{"compound": "NbWSSe3", "space_group": "P3m1", "system": "biaxially strained by +3% in the (0001) plane", "method": "PBE+D3(BJ)", "density of states within about 0.2 eV of the Fermi level [states/eV per atom]": 0.512, "energy relative to the unstrained cell [meV/atom]": 23.00, "mean in-plane stress, positive in tension [GPa]": 6.073}
{"compound": "TaWSe2Te2", "space_group": "P-6m2", "method": "LDA", "density of states within about 0.2 eV of the Fermi level [states/eV per atom]": 0.492}
{"compound": "CeZrNi4", "space_group": "F-43m", "system": "uniaxial strain ε = +3% along [111]", "method": "GGA-PBEsol", "density of states within about 0.2 eV of the Fermi level [states/eV per atom]": 1.511, "energy relative to the unstrained cell [meV/atom]": 6.842, "uniaxial stress, positive in tension [GPa]": 5.165}
{"compound": "BaVBi2", "space_group": "I4/mmm", "method": "LDA", "density of states within about 0.2 eV of the Fermi level [states/eV per atom]": 0.971, "largest spin moment on one atom [μB]": 2.048}
{"compound": "TiIrCoAl", "space_group": "Pmmm", "method": "LDA", "density of states within about 0.2 eV of the Fermi level [states/eV per atom]": 0.725, "mean Fermi velocity [10⁵ m/s]": 2.849, "spin polarisation near the Fermi level [%]": 1.35, "largest spin moment on one atom [μB]": 0.404}
{"compound": "Sr2Tl2NP", "space_group": "Pmmm", "system": "at 2 GPa", "method": "GGA-PBE", "density of states within about 0.2 eV of the Fermi level [states/eV per atom]": 0.460}
{"compound": "Si3CSn2", "space_group": "P3m1", "system": "at 2 GPa", "method": "GGA-PBEsol", "density of states within about 0.2 eV of the Fermi level [states/eV per atom]": 0.347}
{"compound": "Cu", "space_group": "Fm-3m", "method": "PBE+SOC", "density of states within about 0.2 eV of the Fermi level [states/eV per atom]": 0.303, "mean Fermi velocity [10⁵ m/s]": 10.91}
{"compound": "Au3AsSe4", "space_group": "I-42m", "method": "LDA", "density of states within about 0.2 eV of the Fermi level [states/eV per atom]": 0.516}
{"compound": "IrCo3", "space_group": "Pm-3m", "system": "same cell size and shape as TiCo3", "method": "PW91", "density of states within about 0.2 eV of the Fermi level [states/eV per atom]": 1.507, "mean Fermi velocity [10⁵ m/s]": 2.985, "spin polarisation near the Fermi level [%]": -6.59, "largest spin moment on one atom [μB]": 1.184}
{"compound": "Y2Zr3Al3", "space_group": "Amm2", "system": "+1% biaxial strain in the (010) plane", "method": "GGA-PBE", "density of states within about 0.2 eV of the Fermi level [states/eV per atom]": 0.861, "energy relative to the unstrained cell [meV/atom]": 0.832, "mean in-plane stress, positive in tension [GPa]": 0.589}
{"compound": "rhombohedral Sb", "space_group": "R-3m", "system": "+1% uniaxial strain along [11-20]", "method": "PBEsol+SOC", "remark": "doubtful", "density of states within about 0.2 eV of the Fermi level [states/eV per atom]": 0.083}